When O at the symmetric Σ5 (310)[001] tilt GB in Mo (bcc) (interstitial, 1.27 solute atoms per nm²) is calculated with r2SCAN + Landauer transport (remark: this method missed its lab check on pure metals' clean boundaries; may not be converged), the solute-induced increase in specific grain boundary resistance is 0.114 fΩ m², the specific resistance is 0.780 fΩ m², the mean electron reflection probability is 48.9 % and the Landauer conductance per unit area is 0.6269 ×10¹⁵ S/m².
We ran PBEsol + Landauer transport on carbon interstitial at the Σ75 asymmetric grain boundary (3 4̄ 0)/(2 1̄1 10) in face-centered cubic copper, misorientation angle 52.2° (site ranked 24 of 70 from the most stable by a learned potential, 1.04 solute atoms per nm²) (remark: the same calculation in r2SCAN missed its lab check on pure metals' clean boundaries) and found that its solute-induced increase in specific grain boundary resistance is 0.104 fΩ m², its specific resistance is 0.300 fΩ m², its mean electron reflection probability is 25.9 % and its Landauer conductance per unit area is 0.8657 ×10¹⁵ S/m².